Calculated properties

- amorphous In-Zn mixed oxide with a molar In-to-Zn ratio of 1:3, O atom (bonded to 2 In and 2 Zn; 3.15 Å from the defect) at an O vacancy (charge 0; the missing O was bonded to 3 In and 1 Zn; nearest metals In at 1.8 Å, In at 2.0 Å, Zn at 2.5 Å, In at 2.7 Å and In at 3.5 Å): r2SCAN (remark: not checked against measurements; a learned potential made the glass; it may ionize in a larger cell; with the core hole its sign may differ) initial-state O 1s binding-energy shift (relative to its element's mean in the defect-free film) -0.05 eV, initial-state O 1s binding-energy shift (relative to the same atom without the defect) 0.00 eV
- clean rutile TiO2(110) slab, ordered monolayer of the carboxylic acid C7H6O2 (R-COOH → RCOO* + H*, R = phenyl, H* on a surface anion), coverage 3.49 molecules nm⁻², 2 per surface cell: optB88-vdW on rev-vdW-DF2 geometries (remark: not checked against measurements; sensitive to the slab's thickness) reaction energy per molecule (from the uncoated surface and the gas, negative if favourable) -2.07 eV
- layer of O adatoms on Ni/Si-terminated NiSi(010), b<a<c, O areal density 5.2 nm⁻²: rev-vdW-DF2 (remark: this method missed its lab check on pure metals) mean adsorption energy per O atom (O taken from gaseous H2O minus H2, negative if exothermic) -1.21 eV
- amorphous In-Ga oxide (In:Ga = 1:2), O atom (neighbours Ga at 1.85 Å (which has 4 O), Ga at 1.87 Å (4 O), In at 2.37 Å (5 O); 2.79 Å from the defect) at an O vacancy (charge +1; the missing O was bonded to 1 In and 2 Ga; nearest metals Ga at 1.6 Å, In at 1.8 Å, Ga at 2.6 Å, Ga at 3.3 Å and In at 3.4 Å): r2SCAN (remark: not checked against measurements; a learned potential made the glass; this form is never the stable one in HSE06) isotropic ¹⁷O hyperfine coupling -70.0 MHz, principal ¹⁷O hyperfine value (smallest in size) -60.3 MHz, principal ¹⁷O hyperfine value (middle in size) -60.6 MHz, principal ¹⁷O hyperfine value (largest in size) -89.0 MHz
- cubic indium sesquioxide, Ga(In)–N(O) pair, charge +3, spin 1, on the In site with 6 O at a mean 2.19 Å, about C1 symmetry, nucleus: Ga with 4 O at 1.89 to 1.97 Å and 1 N at 2.06 Å, part of the defect, 2.06 Å from the atom with the most spin: DD-PBE0 on HSE06 geometries (remark: the ground state is unsure; the isotropic part lacks core polarization) isotropic ⁶⁹Ga hyperfine coupling a 61.3 MHz, axial ⁶⁹Ga hyperfine coupling b (A∥ = a + 2b) 13.0 MHz
- Si2Cl6 on the monoclinic HfO2(-111) facet, hydroxylated with 2.3 terminal and 2.3 bridging OH per nm² and carrying 2.3 H2O per nm², coverage 0.76 per nm², reacted: split into Si2Cl4 (on O) and 2 × Cl (on Hf), 2 Si-Cl bonds opened: HSE06-D3//r2SCAN+rVV10 (remark: not checked against measurements; other products may be lower) reactive adsorption energy from the gas (negative if exothermic) -3.01 eV
- the aqueous cleavage of the Si-N bond of SiF3-N(SiH3)2 (a cluster model of silicon nitride) by water, 1 further explicit water, in pure water, associative path: PBE0-D3(BJ)/SMD//B3LYP-D4 (remark: this method missed its lab check; the change with temperature is unreliable; ωB97M-V's Si-N barriers are far below those from measured etch rates) log10 of the Eyring rate per bond in s⁻¹ (80 °C, in pure water) 2.5, log10 of the Eyring rate per bond in s⁻¹ (160 °C, in pure water) 2.8
- amorphous Ga-Zn mixed oxide with a molar Ga-to-Zn ratio of 1:5, O atom (bonded to 4 Zn; 3.36 Å from the defect) at an O vacancy holding two H (charge 0; as two H on metals; the missing O was bonded to 1 Ga and 3 Zn; nearest metals Ga at 1.8 Å, Zn at 2.0 Å, Zn at 2.7 Å, Zn at 2.8 Å and Zn at 3.1 Å): r2SCAN (remark: such values missed their lab check; a learned potential made the glass; the sign means little, as η is near 1) quadrupole coupling C_Q of ¹⁷O -1.71 MHz, field-gradient asymmetry η 0.95